Computed values

The (100) surface of tetragonal rutile vanadium dioxide (t_film = 6.8 Å) was studied in PBE, where its magnetic moment equals 0.33 Bohr magnetons per atom. HfZrVTiO8 (space group Cmm2) was studied in PBEsol+U, where its magnetic moment equals 0.08 Bohr magnetons per atom. The (001) surface of manganese ditelluride (space group Pa-3) (t_film = 13.4 Å) was studied in PBE, where its magnetic moment equals 1.08 Bohr magnetons per atom. Within PBEsol, neodymium oxytelluride (space group I4/mmm) is found to have a magnetic moment of 1.20 Bohr magnetons per atom. The (110) surface of L21 Co2MnGa (t_film = 4.0 Å) was studied in PBEsol, where its magnetic moment equals 1.30 Bohr magnetons per atom. A two-dimensional structure of ordered CrI0.5Cl2.5 was studied in PBE, where its magnetic moment equals 0.75 Bohr magnetons per atom. The (11-20) surface of NiFe (space group R-3m) (7.4 Å film) was studied in PBE, where its magnetic moment equals 1.70 Bohr magnetons per atom. La6TiVO12 (space group P-62m) was studied in LAK, where its magnetic moment equals 0.10 Bohr magnetons per atom. The (100) surface of FeCoNi (space group I4mm) (6.1 Å film) was studied in LDA, where its magnetic moment equals 1.70 Bohr magnetons per atom. Within PBEsol, the (110) surface of RuIrCo3 (space group I4mm) (t_film = 7.4 Å) is found to have a magnetic moment of 0.89 Bohr magnetons per atom. A (110)-oriented film of iron monoaluminide (ca. 8 Å thick) was studied in PBEsol, where its magnetic moment equals 0.73 Bohr magnetons per atom. A (0001)-oriented film of CoNi2 (t_film ≈ 12 Å, surface ∥ parent {111}_cubic, outermost Ni → Cu) was studied in PBEsol, where its magnetic moment equals 0.74 Bohr magnetons per atom.